Calculations on Ni migration by the interstitial mechanism in cubic Y2O3 [Ia-3] (path: the lowest for long-range travel, charge 0) with r2SCAN (remark: a rival form or path lies close; it may have changed its form; not checked against measurements) yield a migration barrier at -2% biaxial strain in the (001) plane in the most favourable orientation of 1.250 eV and a migration barrier at +2% biaxial strain in the (001) plane in the most favourable orientation of 1.309 eV. With RPBE//rev-vdW-DF2, we obtain for CF3CHO adsorbed on Ir(100) (remark: the same calculation in rev-vdW-DF2 missed its lab check) an adsorption energy (negative if bound) of -0.30 eV and a formation energy (against H2O(g), CH4(g), HF(g) and H2(g)) of 5.01 eV. With ωB97M-V/SMD//B3LYP-D4, we obtain for Ge–Ge oxidation by H2O2(aq) in the GeH2(GeH3)-GeH3 cluster model of Ge (concerted oxidation with 4 additional explicit waters, etchant concentration 1 mol L⁻¹) (remark: this method missed its lab check) an electronic energy of the reactant complex relative to the separated reactants of -27.0 kJ/mol, an electronic energy of the transition state relative to the separated reactants (2 Ge-O bonds form, Ge-Ge breaks and O-O breaks) of 115.7 kJ/mol and an electronic energy of the product complex relative to the separated reactants of -381.8 kJ/mol. Calculations on Y_Zr–Y_Zr in O4 Si1 Zr1 [I41/amd] (charge -1, spin 1/2, about Cs symmetry, nucleus: Zr with 8 O at 2.12 to 2.30 Å, 4.1 Å from the atom with the most spin) with HSE06 (remark: the isotropic part lacks core polarization) yield an axial ⁹¹Zr hyperfine coupling b (A∥ = a + 2b) of -0.24 MHz. With r2SCAN+rVV10, we obtain for the band of the antisymmetric N-H stretch of weakly hydrogen-bonded NH2 bonded to Si (one mode per cell) at the reacting site after the step N-H* + SiMe3(NMe2) → N-SiMe3* + HNMe2 on a-Si3N4 with 4.3 NH2 sites/nm² and 4.3 NH sites/nm² (in-plane cell area of 1.2 nm²) (remark: one small patch, and a learned potential made the glass; the product may have lower forms) a mean length of the stretching bonds of 1.016 Å and a Cartesian force constant between the bond's two atoms (along the bond) of 40.3 eV/Å². With r2SCAN, we obtain for migration of the chlorine interstitial in Mo1 P1 [P-6m2] (Cl kick-out mechanism on the P sublattice, rate-limiting saddle for three-dimensional diffusion, 3 P and 4 Mo around Cl, host P relaxed off-site) (remark: rough, from a coarse k-mesh) a relaxation volume of 22.1 Å³. With ωB97M-V/SMD//B3LYP-D4, we obtain for the first transition state in the aqueous cleavage of the Si-N bond of Si(NH2)(OH)2-NH2 (a cluster model of silicon nitride) by two HF (3 further explicit waters, etchant at 1 mol/L, its parts already together, associative path; at this point: Si-F forms) a Si-N Wiberg bond order (bond to the leaving group) of 0.54, an intrinsic atomic orbital charge on the central Si of 1.86 e, an intrinsic atomic orbital charge on the leaving N of -0.79 e and a Si-F Wiberg bond order (forming bond) of 0.13. With RPBE on r2SCAN geometries, we obtain for iron diffusing by the vacancy mechanism in Al2 Au1 [Fm-3m] (substitutional on the Al site, paired with V_Al) (remark: the same calculation in r2SCAN missed its lab check; a lower path may be missing) an activation energy of diffusion at a fixed vacancy concentration of 0.74 eV. With rev-vdW-DF2 on r2SCAN+rVV10 geometries, we obtain for the reaction Si-N + H2S → Si-SH + H-N of one molecule with one Si-N bond in amorphous SiOCN with 11% H (modelled as Si40O40N18C10H14) (at one 1.72 Å bond picked for a low transition state, with the attacked Si bonded to 1 O and 3 N, and the leaving N to 1 H and 2 Si at angles of 116° and 116° to the bond) (remark: the same calculation in r2SCAN+rVV10 missed its lab check on reaction energies; the glass is a bond-switching model; the attacked bond doesn't fully break) a reaction energy (from the free gas and the empty glass, negative if favourable) of -0.07 eV. Calculations on ZrO2 (polar orthorhombic, No. 29) doped with Y and W on 12.5% and 6.25% of the cation sites respectively (σ = 0, single SQS configuration, Zr26Y4W2O64) with HSE06 on r2SCAN+rVV10 geometries (remark: not checked against measurements) yield a computed band gap (counting any defect levels) of 3.84 eV. Calculations on tetragonal (P42/nmc) ZrO2 with Ge on 6.25% of the cation sites and Sn on 6.25% of the cation sites (stress-free, one quasi-random Zr28Ge2Sn2O64 cell) with PBEsol (remark: the same calculation in r2SCAN+rVV10 missed its lab check; the cell is held, and may deform if free; functionals disagree widely) yield a mean static permittivity (at fixed strain) of 45.6, a lowest principal static permittivity (at fixed strain) of 19.3, a middle principal static permittivity (at fixed strain) of 58.2 and a highest principal static permittivity (at fixed strain) of 59.5. Calculations on an isolated [100] nanowire with a diameter of 0.48 nm, made of Al1 Os1 [Pm-3m] (modeled as a periodic Al2Os2 cell of 4 atoms) with RPBE on rescaled r2SCAN geometries yield a density of states at the Fermi level of 1.07 states/(eV atom). Calculations on the second transition state in the aqueous oxidation of the Si-Si bond of Si(OH)F-Si on an edge of a ten-atom cage cut from silicon and capped with H, as on a (100) face (a cluster model of silicon) by H2O2 with HF (3 further explicit waters, etchant at 1 mol/L, its parts already together, multistep oxidation; at this point: Si-O forms, Si-Si breaks, O-O breaks and H transfer) with ωB97M-V/SMD//B3LYP-D4 yield a Si-Si Wiberg bond order (bond to the leaving group) of 0.68, an intrinsic atomic orbital charge on the central Si of 1.28 e and an intrinsic atomic orbital charge on the leaving Si of -0.06 e. Calculations on the dissociation of adsorbed SiH3Cl into adsorbed SiH2Cl and H on CH2CHCH2-precovered Ni/Si-terminated NiSi(111) (1.7 CH2CHCH2/nm²) (in-plane cell area 1.16 nm²) with harmonic transition-state theory on rev-vdW-DF2 (remark: this method missed its lab check on clean surfaces' barriers; the barrier may be too low, as DFT didn't follow the whole path) yield a log10 of the forward rate constant in s⁻¹ (200 °C) of 13.0, a log10 of the forward rate constant in s⁻¹ (300 °C) of 13.1, a log10 of the forward rate constant in s⁻¹ (400 °C) of 13.1, a log10 of the backward rate constant in s⁻¹ (300 °C, per site at unit coverages) of 3.3 and a log10 of the reaction probability per collision from the gas (300 °C, if the layer doesn't block it) of 0.0. Calculations on water-induced Si–Br bond scission in the Si(SiH3)3–Br cluster model of post-halogen-etch Si in aqueous media (2 additional explicit water molecules, pure water, associative mechanism) with LC-ωPBE-D3(BJ)/SMD//B3LYP-D4 (remark: this method missed its lab check; no saddle was found, so a constrained structure stands in for it) yield a Gibbs energy of the first transition state relative to the separated reactants (Si-O forms, 25 °C) of 27.2 kJ/mol. Calculations on F substituting for N in a stack of a-HfO2 and a-SiO2 between TiN(001) electrodes, with 1.7 extra O per nm² (in the electrode's outer plane at interface 1 (with the amorphous HfO2), at a site bonded to 5 Ti, 8.6×10¹³ per cm²) with PBEsol (remark: one site in one model) yield a Bader charge of the F atom of -0.84 e. Calculations on an In atom (bonded to 3 C, and to O of the surface) of intact adsorbed InMe3 on clean anatase TiO2(101) surface (surface coverage 0.86 nm⁻²) with r2SCAN ΔSCF on r2SCAN+rVV10 geometries (remark: not checked against measurements) yield a core-level In 3d5/2 binding-energy shift (relative to In bonded to 3 C in gaseous InMe3) of -1.52 eV, an initial-state part of the In 3d5/2 shift (relative to In bonded to 3 C in gaseous InMe3) of -0.18 eV and a final-state (screening) part of the In 3d5/2 shift (relative to In bonded to 3 C in gaseous InMe3) of -1.34 eV. With r2SCAN ΔSCF on r2SCAN+rVV10 geometries, we obtain for an O atom (bonded to O and 2 Hf of the surface) of adsorbed atomic O on hydroxylated (-111) surface of monoclinic HfO2 (2.3 terminal OH/nm², 2.3 bridging OH/nm², 2.3 H2O/nm²) (surface coverage 0.76 nm⁻²) (remark: its lab check passed, but had no case like this; less sure, as electrons probably drifted into a level that the hole pulls down) a core-level O 1s binding energy (from the vacuum level of the adsorbate-free surface, calibrated to one measured line) of 537.04 eV, a core-level O 1s binding-energy shift (relative to the substrate's own line) of 2.30 eV and a final-state (screening) part of the O 1s shift (relative to the substrate's own line) of 0.23 eV. With r2SCAN ΔSCF on r2SCAN+rVV10 geometries, we obtain for an O atom (bonded to C; one of 2 alike) of intact adsorbed dicobalt hexacarbonyl tert-butylacetylene on adsorbate-free Ru(0001) (surface coverage 0.63 nm⁻²) (remark: its lab check passed, but had no case like this; partly dissociated, with a bond stretched by over 18%; a charge-transfer final state, so the main line may lie higher) a core-level O 1s binding energy (from the Fermi level, calibrated to one measured line) of 532.44 eV. Calculations on substitutional Mo on the Cu sublattice at the (211) twin boundary of θ-CuAl2 (areal solute density 2.71 atoms/nm²) with LAK + Landauer transport (remark: the same calculation in r2SCAN missed its lab check on pure metals' clean boundaries; may include another fault beside the boundary; may not be converged) yield a specific resistance added to the clean boundary's of 0.275 fΩ m², a specific resistance of 1.22 fΩ m², a mean electron reflection probability of 53.3 % and a Landauer conductance per area of 0.4357 ×10¹⁵ S/m². Calculations on an O atom (neighbours In at 2.14 Å (which has 4 O), In at 2.21 Å (6 O), In at 2.27 Å (5 O), In at 2.27 Å (6 O); 2.16 Å from the defect) at an O vacancy (charge +2; the missing O was bonded to 3 In and 1 Ga; nearest metals In at 2.1 Å, In at 2.2 Å, In at 2.6 Å, Ga at 2.6 Å and In at 3.6 Å) in In-Ga-O in the amorphous phase (In:Ga at. ratio 3:1) with r2SCAN with a full core hole (remark: such values missed their lab check; a learned potential made the glass) yield a shift of the onset of the O K-edge absorption (relative to the same atom without the defect) of -0.15 eV and a shift of the centroid of the O K-edge absorption (relative to the same atom without the defect) of -0.48 eV. With optB88-vdW//rev-vdW-DF2, we obtain for CH3Br adsorbed on Si-terminated ZrSi2(021) (axes c < a < b) (remark: the same calculation in rev-vdW-DF2 missed its lab check) an adsorption energy (negative if bound) of -0.61 eV and a formation energy (against CH4(g), HBr(g) and H2(g)) of 0.12 eV. With harmonic transition-state theory on rev-vdW-DF2, we obtain for the reaction Si3H8* → SiH3SiHSiH3* + H* on Co/Si-terminated CoSi(100) precovered with 3.2 Me-amd per nm² (1.56 nm² cell, Me-amd: N,N'-dimethylacetamidinate) (remark: this method missed its lab check on clean surfaces' barriers; the layer has a lower arrangement that the search missed; the barrier may be far too high, as the path may not begin at the reactant's lowest pose) a log10 of the reaction probability per collision from the gas (300 °C, if the layer doesn't block it) of -10.1. Calculations on the gas-phase oxidative addition Mo(CH2CHCH2)Cp(CO) + CH4 → MoH(CH2CHCH2)(CH3)Cp(CO) with ωB97X-D3(BJ) (remark: the path may end in a higher isomer of the product) yield a reaction entropy at 298 K and 1 bar of -157.3 J/(mol K) and a zero-point contribution to the reaction enthalpy of 7.2 kJ/mol.